Calculated properties

AuCuSnIn in P3m1
functional: PBE
lowest optical phonon at the zone centre (negative if imaginary): 81.59 cm⁻¹

Nb2TiVO8 in Pmmm
functional: PET-OMat-S (machine-learned potential)
lowest optical phonon at the zone centre (negative if imaginary): -89.11 cm⁻¹

In3As2Sb in I-4m2
functional: PET-OMAD-S (machine-learned potential)
lowest optical phonon at the zone centre (negative if imaginary): 41.07 cm⁻¹

W6ZnSiS6 in P-6
functional: PET-OMAD-S (machine-learned potential)
lowest optical phonon at the zone centre (negative if imaginary): 55.97 cm⁻¹

ZrSSe, sheet
functional: PBEsol
lowest optical phonon at the zone centre (negative if imaginary): 114.5 cm⁻¹

PtS in P42/mmc, +1.5% biaxial strain in the (001) plane, other dimensions held
functional: GFN1-xTB (tight binding)
remark: doubtful: it relaxed to a cell whose proportions differ from the given one's by over 8%
lowest optical phonon at the zone centre (negative if imaginary): 75.76 cm⁻¹

GeSi3 in P-4m2, -3% biaxial strain in the (001) plane
functional: PET-OMat-S (machine-learned potential)
lowest optical phonon at the zone centre (negative if imaginary): 118.8 cm⁻¹

GaAsP2S6 in R3, on the lattice of GaAsP2Se6
functional: r2SCAN+rVV10
lowest optical phonon at the zone centre (negative if imaginary): -61.94 cm⁻¹

HfTiSe4 in P21/m
functional: MACE-MPA-0 (machine-learned potential)
lowest optical phonon at the zone centre (negative if imaginary): 42.66 cm⁻¹

WMo in Cmmm, -4.5% isotropic strain within the (001) plane
functional: EAM (force field)
lowest optical phonon at the zone centre (negative if imaginary): 134.4 cm⁻¹

Ni2GeSi in P21/m
functional: SevenNet-0 (machine-learned potential)
lowest optical phonon at the zone centre (negative if imaginary): 59.62 cm⁻¹

Hf3Zr in Pmm2, -2.4% isotropic strain within the (010) plane
functional: PET-OMat-S (machine-learned potential)
lowest optical phonon at the zone centre (negative if imaginary): 66.74 cm⁻¹

Sr2PH in P3m1
functional: PET-OMat-S (machine-learned potential)
lowest optical phonon at the zone centre (negative if imaginary): 95.09 cm⁻¹

Cs4TiSe4 in P-43m
functional: PET-OMAD-S (machine-learned potential)
lowest optical phonon at the zone centre (negative if imaginary): 20.82 cm⁻¹

Ca10As5ClBr4 in R-3m
functional: PET-OMat-S (machine-learned potential)
lowest optical phonon at the zone centre (negative if imaginary): 19.31 cm⁻¹

RuW2NbO8 in Cmmm
functional: MACE-MPA-0 (machine-learned potential)
remark: doubtful: it relaxed to a cell whose proportions differ from the given one's by over 8%
lowest optical phonon at the zone centre (negative if imaginary): 94.18 cm⁻¹